{"formula": "amorphous Ga-Zn-O with Ga:Zn = 1:5", "case": "Zn atom (bonded to 4 O; 3.57 Å from the defect) at interstitial H (charge +1; as a hydroxyl; nearest metals Zn at 2.3 Å, Zn at 2.5 Å, Zn at 2.5 Å, Zn at 2.6 Å and Zn at 2.7 Å)", "xc": "r²SCAN", "remark": "not checked against measurements; a learned potential made the glass; without the cell's charged background, about 0.2 eV higher per unit of positive charge; with the core hole its sign may differ", "initial-state Zn 1s binding energy relative to the average for zinc in the defect-free film [eV]": 0.33, "Zn 1s binding energy shift in the initial-state approximation, relative to the same atom without the defect [eV]": 0.04}
{"formula": "amorphous In-Ga-Zn-O (In:Ga:Zn = 1:4:1)", "case": "Zn atom (bonded to 4 O; 3.89 Å from the defect) at an O vacancy (charge +2; the missing O was bonded to 2 Ga and 1 Zn; nearest metals Ga at 2.3 Å, Zn at 2.4 Å, Ga at 2.6 Å, Ga at 3.5 Å and Ga at 3.6 Å)", "xc": "r²SCAN", "remark": "not checked against measurements; a learned potential made the glass; without the cell's charged background, about 0.2 eV higher per unit of positive charge; with the core hole its sign may differ", "initial-state Zn 1s binding energy relative to the average for zinc in the defect-free film [eV]": 0.36, "Zn 1s binding energy shift in the initial-state approximation, relative to the same atom without the defect [eV]": 0.12}
{"formula": "amorphous In-Ga-Zn-O (In:Ga:Zn = 2:1:3)", "case": "Zn atom (bonded to 5 O; 3.46 Å from the defect) at an O vacancy (charge 0; the missing O was bonded to 2 In and 1 Zn; nearest metals Zn at 1.3 Å, In at 2.1 Å, In at 2.2 Å, Ga at 2.9 Å and Ga at 3.0 Å)", "xc": "r²SCAN", "remark": "not checked against measurements; a learned potential made the glass; with the core hole its sign may differ", "initial-state Zn 1s binding energy relative to the average for zinc in the defect-free film [eV]": -0.24, "Zn 1s binding energy shift in the initial-state approximation, relative to the same atom without the defect [eV]": 0.05}
{"formula": "amorphous Ga-Zn-O with Ga:Zn = 1:2", "case": "Zn atom (bonded to 5 O; 3.62 Å from the defect) at an O vacancy holding one H (charge -1; as H on metal; the missing O was bonded to 1 Ga and 3 Zn; nearest metals Ga at 1.7 Å, Zn at 1.9 Å, Zn at 2.1 Å, Zn at 2.3 Å and Ga at 3.5 Å)", "xc": "r²SCAN", "remark": "not checked against measurements; a learned potential made the glass; metals trap two of the electrons, and in HSE06 such forms are almost never as stable as charge +1; without the cell's charged background, about 0.2 eV higher per unit of positive charge; with the core hole its sign may differ", "initial-state Zn 1s binding energy relative to the average for zinc in the defect-free film [eV]": -0.13, "Zn 1s binding energy shift in the initial-state approximation, relative to the same atom without the defect [eV]": 0.03}
{"formula": "amorphous Ga-Zn oxide (Ga:Zn = 2:1)", "case": "Zn atom (bonded to 4 O; 3.98 Å from the defect) at an O vacancy with one H 3.5 Å away (charge -1; as H on metal; the missing O was bonded to 2 Ga and 1 Zn; the metals nearest to the vacant site are Ga at 1.3 Å, Ga at 1.8 Å, Zn at 2.1 Å, Ga at 3.2 Å and Ga at 3.5 Å)", "xc": "r²SCAN", "remark": "not checked against measurements; a learned potential made the glass; metals trap two of the electrons; without the cell's charged background, about 0.2 eV higher per unit of positive charge; with the core hole its sign may differ", "initial-state Zn 1s binding energy relative to the average for zinc in the defect-free film [eV]": 0.15, "Zn 1s binding energy shift in the initial-state approximation, relative to the same atom without the defect [eV]": 0.01}
{"formula": "amorphous In-Zn-O with In:Zn = 1:2", "case": "Zn atom (bonded to 4 O; 2.37 Å from the defect) at interstitial H (charge +1; as a hydroxyl; nearest metals Zn at 2.4 Å, Zn at 2.4 Å, Zn at 2.5 Å, Zn at 2.6 Å and In at 2.8 Å)", "xc": "r²SCAN", "remark": "not checked against measurements; a learned potential made the glass; without the cell's charged background, about 0.2 eV higher per unit of positive charge; with the core hole its sign may differ", "initial-state Zn 1s binding energy relative to the average for zinc in the defect-free film [eV]": 0.13, "Zn 1s binding energy shift in the initial-state approximation, relative to the same atom without the defect [eV]": 0.34}
{"formula": "amorphous In-Ga-Zn-O (In:Ga:Zn = 1:1:2)", "case": "Zn atom (bonded to 4 O; 3.53 Å from the defect) at an O vacancy holding one H (charge -1; as H on metal; the missing O was bonded to 1 In and 3 Zn; nearest metals Zn at 1.7 Å, In at 1.8 Å, Zn at 2.2 Å, Zn at 2.5 Å and Zn at 3.5 Å)", "xc": "r²SCAN", "remark": "not checked against measurements; a learned potential made the glass; it may ionize in a larger cell; metals trap two of the electrons, and in HSE06 such forms are almost never as stable as charge +1; without the cell's charged background, about 0.2 eV higher per unit of positive charge; with the core hole its sign may differ", "initial-state Zn 1s binding energy relative to the average for zinc in the defect-free film [eV]": 0.27, "Zn 1s binding energy shift in the initial-state approximation, relative to the same atom without the defect [eV]": 0.03}
{"formula": "amorphous In-Zn-O with In:Zn = 1:3", "case": "Zn atom (bonded to 4 O; 3.66 Å from the defect) (the higher in shift of 2 such) at interstitial H (charge +1; as a hydroxyl; nearest metals Zn at 2.3 Å, Zn at 2.4 Å, Zn at 2.5 Å, Zn at 2.8 Å and In at 3.3 Å)", "xc": "r²SCAN", "remark": "not checked against measurements; a learned potential made the glass; includes a lasting rearrangement of the glass; without the cell's charged background, about 0.2 eV higher per unit of positive charge; with the core hole its sign may differ", "initial-state Zn 1s binding energy relative to the average for zinc in the defect-free film [eV]": -0.06, "Zn 1s binding energy shift in the initial-state approximation, relative to the same atom without the defect [eV]": -0.12}
{"formula": "amorphous In-Ga-Zn-O (In:Ga:Zn = 1:3:6)", "case": "Zn atom (bonded to 4 O; to 5 O without the defect; 2.58 Å from the defect) at an O vacancy with one H 4.0 Å away (charge -1; as H on metal; the missing O was bonded to 2 Ga and 2 Zn; the metals nearest to the vacant site are Ga at 1.3 Å, Zn at 1.8 Å, Zn at 2.0 Å, Zn at 3.1 Å and Ga at 3.6 Å)", "xc": "r²SCAN", "remark": "not checked against measurements; a learned potential made the glass; metals trap two of the electrons, and in HSE06 such forms are almost never as stable as charge +1; includes a lasting rearrangement of the glass; without the cell's charged background, about 0.2 eV higher per unit of positive charge; with the core hole its sign may differ", "initial-state Zn 1s binding energy relative to the average for zinc in the defect-free film [eV]": 0.08, "Zn 1s binding energy shift in the initial-state approximation, relative to the same atom without the defect [eV]": 0.43}
{"formula": "amorphous In-Ga-Zn-O (In:Ga:Zn = 3:1:1)", "case": "Zn atom (bonded to 4 O; 2.24 Å from the defect) at an O vacancy holding one H (charge -1; as H on metal; the missing O was bonded to 2 In and 2 Zn; nearest metals Zn at 1.7 Å, In at 1.9 Å, Zn at 2.2 Å, In at 2.4 Å and Zn at 3.3 Å)", "xc": "r²SCAN", "remark": "not checked against measurements; a learned potential made the glass; it may ionize in a larger cell; metals trap two of the electrons, and in HSE06 such forms are almost never as stable as charge +1; without the cell's charged background, about 0.2 eV higher per unit of positive charge; with the core hole its sign may differ", "initial-state Zn 1s binding energy relative to the average for zinc in the defect-free film [eV]": 0.23, "Zn 1s binding energy shift in the initial-state approximation, relative to the same atom without the defect [eV]": -0.10}
{"formula": "amorphous In-Zn-O with In:Zn = 5:1", "case": "Zn atom (bonded to 4 O; 3.33 Å from the defect) at an O vacancy holding one H (charge -1; as H on metal; the missing O was bonded to 3 In; nearest metals In at 1.9 Å, In at 2.0 Å, In at 3.4 Å, In at 3.5 Å and Zn at 3.5 Å)", "xc": "r²SCAN", "remark": "not checked against measurements; a learned potential made the glass; it may ionize in a larger cell; metals trap two of the electrons, and in HSE06 such forms are almost never as stable as charge +1; without the cell's charged background, about 0.2 eV higher per unit of positive charge; with the core hole its sign may differ", "initial-state Zn 1s binding energy relative to the average for zinc in the defect-free film [eV]": 0.41, "Zn 1s binding energy shift in the initial-state approximation, relative to the same atom without the defect [eV]": 0.06}
{"formula": "amorphous In-Ga-Zn-O (In:Ga:Zn = 1:2:1)", "case": "Zn atom (bonded to 4 O; 3.97 Å from the defect) at interstitial H (charge +1; as a hydroxyl; nearest metals Zn at 2.3 Å, In at 2.4 Å, Ga at 2.6 Å, In at 2.6 Å and Ga at 2.8 Å)", "xc": "r²SCAN", "remark": "not checked against measurements; a learned potential made the glass; without the cell's charged background, about 0.2 eV higher per unit of positive charge; with the core hole its sign may differ", "initial-state Zn 1s binding energy relative to the average for zinc in the defect-free film [eV]": 0.20, "Zn 1s binding energy shift in the initial-state approximation, relative to the same atom without the defect [eV]": 0.09}
{"formula": "amorphous In-Ga-Zn-O (In:Ga:Zn = 4:1:1)", "case": "Zn atom (bonded to 4 O; 3.16 Å from the defect) at interstitial H (charge -1; as a hydroxyl; nearest metals In at 2.6 Å, In at 2.7 Å, In at 2.8 Å, Zn at 3.2 Å and In at 3.2 Å)", "xc": "r²SCAN", "remark": "not checked against measurements; a learned potential made the glass; it may ionize in a larger cell; metals trap two of the electrons, and in HSE06 such forms are almost never as stable as charge +1; without the cell's charged background, about 0.2 eV higher per unit of positive charge; with the core hole its sign may differ", "initial-state Zn 1s binding energy relative to the average for zinc in the defect-free film [eV]": 0.49, "Zn 1s binding energy shift in the initial-state approximation, relative to the same atom without the defect [eV]": 0.15}
{"formula": "InGaZnO4 in a low-density amorphous state at 5.24 g/cm³", "case": "Zn atom (neighbours O at 1.95, 2.03 and 2.09 Å; H at 1.53 Å; nearest metal Zn at 2.96 Å; 1.53 Å from the defect) at an O vacancy with one H 4.2 Å away (charge -1; as H on metal; the missing O was bonded to 2 In and 1 Zn; the metals nearest to the vacant site are In at 1.6 Å, In at 1.8 Å, Zn at 2.2 Å, Zn at 2.6 Å and In at 3.4 Å)", "xc": "r²SCAN", "remark": "not checked against measurements; a learned potential made the glass; metals trap two of the electrons, and in HSE06 such forms are almost never as stable as charge +1; without the cell's charged background, about 0.2 eV higher per unit of positive charge; with the core hole its sign may differ", "initial-state Zn 1s binding energy relative to the average for zinc in the defect-free film [eV]": 0.53, "Zn 1s binding energy shift in the initial-state approximation, relative to the same atom without the defect [eV]": 0.98}
{"formula": "amorphous In-Ga-Zn-O (In:Ga:Zn = 3:2:1)", "case": "Zn atom (neighbours O at 1.98, 2.01, 2.04, 2.12 and 2.22 Å; nearest metal In at 3.06 Å), non-defective cell, melt-quench realization 6", "xc": "r²SCAN", "remark": "not checked against measurements; a learned potential made the glass", "initial-state Zn 1s binding energy relative to the average for zinc in the defect-free film [eV]": -0.49}
{"formula": "amorphous In-Zn oxide (In:Zn = 2:1)", "case": "Zn atom (bonded to 4 O; 3.73 Å from the defect) at interstitial H (charge +1; as a hydroxyl; nearest metals Zn at 2.4 Å, In at 2.5 Å, Zn at 2.5 Å, In at 2.9 Å and Zn at 3.1 Å)", "xc": "r²SCAN", "remark": "not checked against measurements; a learned potential made the glass; without the cell's charged background, about 0.2 eV higher per unit of positive charge; with the core hole its sign may differ", "initial-state Zn 1s binding energy relative to the average for zinc in the defect-free film [eV]": 0.05, "Zn 1s binding energy shift in the initial-state approximation, relative to the same atom without the defect [eV]": 0.09}
{"formula": "amorphous In-Zn-O with In:Zn = 1:5", "case": "Zn atom (neighbours O at 1.91, 1.93 and 1.98 Å; H at 1.80 Å; nearest metal Zn at 2.75 Å; 1.8 Å from the defect) at an O vacancy holding two H (charge +2; as one H on metal and a hydroxyl; the missing O was bonded to 4 Zn; nearest metals Zn at 1.7 Å, Zn at 2.0 Å, Zn at 2.2 Å, Zn at 2.6 Å and In at 3.1 Å)", "xc": "r²SCAN", "remark": "not checked against measurements; a learned potential made the glass; includes a lasting rearrangement of the glass; without the cell's charged background, about 0.2 eV higher per unit of positive charge; with the core hole its sign may differ", "initial-state Zn 1s binding energy relative to the average for zinc in the defect-free film [eV]": 0.59, "Zn 1s binding energy shift in the initial-state approximation, relative to the same atom without the defect [eV]": 0.79}
{"formula": "amorphous In-Ga-Zn-O (In:Ga:Zn = 5:1:3)", "case": "Zn atom (bonded to 4 O; 3.58 Å from the defect) at an O vacancy holding one H (charge -1; as H on metal; the missing O was bonded to 2 In, 1 Ga and 1 Zn; nearest metals Ga at 1.8 Å, In at 2.1 Å, In at 2.2 Å, Zn at 2.2 Å and In at 3.5 Å)", "xc": "r²SCAN", "remark": "not checked against measurements; a learned potential made the glass; it may ionize in a larger cell; metals trap two of the electrons, and in HSE06 such forms are almost never as stable as charge +1; without the cell's charged background, about 0.2 eV higher per unit of positive charge; with the core hole its sign may differ", "initial-state Zn 1s binding energy relative to the average for zinc in the defect-free film [eV]": 0.17, "Zn 1s binding energy shift in the initial-state approximation, relative to the same atom without the defect [eV]": 0.14}
{"formula": "amorphous In-Ga-Zn oxide (In:Ga:Zn = 3:1:2)", "case": "Zn atom (bonded to 4 O; 1.83 Å from the defect) at an O vacancy (charge +2; the missing O was bonded to 1 In, 1 Ga and 1 Zn; nearest metals Zn at 1.8 Å, Ga at 2.0 Å, In at 2.6 Å, In at 3.3 Å and In at 3.4 Å)", "xc": "r²SCAN", "remark": "not checked against measurements; a learned potential made the glass; the structure isn't a minimum in HSE06; without the cell's charged background, about 0.2 eV higher per unit of positive charge; with the core hole its sign may differ", "initial-state Zn 1s binding energy relative to the average for zinc in the defect-free film [eV]": -0.15, "Zn 1s binding energy shift in the initial-state approximation, relative to the same atom without the defect [eV]": -0.04}
{"formula": "amorphous In-Ga-Zn oxide (In:Ga:Zn = 5:1:6)", "case": "Zn atom (with a share of the trapped electrons; neighbours O at 1.98, 2.00 and 2.00 Å; nearest metal Zn at 2.58 Å; 1.64 Å from the defect) at an O vacancy (charge 0; the missing O was bonded to 4 Zn; nearest metals Zn at 1.6 Å, Zn at 1.6 Å, Zn at 1.7 Å, Zn at 2.1 Å and Ga at 3.5 Å)", "xc": "r²SCAN", "remark": "not checked against measurements; a learned potential made the glass; with the core hole its sign may differ", "initial-state Zn 1s binding energy relative to the average for zinc in the defect-free film [eV]": 0.81, "Zn 1s binding energy shift in the initial-state approximation, relative to the same atom without the defect [eV]": 0.75}
{"formula": "amorphous Ga-Zn-O with Ga:Zn = 1:1", "case": "Zn atom (bonded to 4 O; 3.72 Å from the defect) at an O vacancy holding one H (charge +1; as H on metal; the missing O was bonded to 1 Ga and 3 Zn; nearest metals Ga at 1.9 Å, Zn at 2.1 Å, Zn at 2.7 Å, Ga at 2.8 Å and Zn at 3.1 Å)", "xc": "r²SCAN", "remark": "not checked against measurements; a learned potential made the glass; without the cell's charged background, about 0.2 eV higher per unit of positive charge; with the core hole its sign may differ", "initial-state Zn 1s binding energy relative to the average for zinc in the defect-free film [eV]": -0.29, "Zn 1s binding energy shift in the initial-state approximation, relative to the same atom without the defect [eV]": 0.06}
{"formula": "amorphous Ga-Zn-O with Ga:Zn = 5:1", "case": "Zn atom (bonded to 5 O; 3.79 Å from the defect) at an O vacancy holding one H (charge -1; as H on metal; the missing O was bonded to 3 Ga; nearest metals Ga at 1.6 Å, Ga at 1.7 Å, Ga at 2.1 Å, Ga at 3.2 Å and Ga at 3.6 Å)", "xc": "r²SCAN", "remark": "not checked against measurements; a learned potential made the glass; metals trap two of the electrons; without the cell's charged background, about 0.2 eV higher per unit of positive charge; with the core hole its sign may differ", "initial-state Zn 1s binding energy relative to the average for zinc in the defect-free film [eV]": -0.28, "Zn 1s binding energy shift in the initial-state approximation, relative to the same atom without the defect [eV]": -0.15}
{"formula": "amorphous In-Ga-Zn-O (In:Ga:Zn = 2:1:2)", "case": "Zn atom (bonded to 4 O; 2.92 Å from the defect) at an O vacancy (charge 0; the missing O was bonded to 2 In and 1 Zn; nearest metals In at 1.7 Å, In at 1.9 Å, Zn at 2.0 Å, Zn at 2.9 Å and Ga at 3.6 Å)", "xc": "r²SCAN", "remark": "not checked against measurements; a learned potential made the glass; with the core hole its sign may differ", "initial-state Zn 1s binding energy relative to the average for zinc in the defect-free film [eV]": 0.13, "Zn 1s binding energy shift in the initial-state approximation, relative to the same atom without the defect [eV]": 0.14}